{"formula": "Sr2Al3Ga5S14", "sg": "No. 1", "xc": "CAM-B3LYP", "remark": "doubtful: it includes the strain energy of another functional's geometry", "mixing enthalpy with respect to C2/c SrGa4S7 and C2/c SrAl4S7 [meV atom⁻¹]": 0.335}